First-principles data

At the MACE-MPA-0 (machine-learned potential) level, WRu₂Ni in P4/mmm (under uniaxial strain of -1% in the [001] direction) shows a lowest optical phonon at the zone centre (negative if imaginary) of 118.3 cm⁻¹.

At the HSE06+BSE level, Li₃TaO₄ in C2/m shows a binding energy of the lowest direct exciton of 1.042 eV and a refractive index at 589 nm with excitons of 2.070.

According to GGA-PBEsol, CrB₃ in R-3m (remark: doubtful: the average over energy may be far from the value at the Fermi level itself, and can even change the other way) has a density of states within about 0.2 eV of the Fermi level of 0.207 states/eV per atom.

At the r²SCAN level, Y₂CuAgSn in Amm2 (at 6 GPa) shows a volume of 21.0 Å³/atom.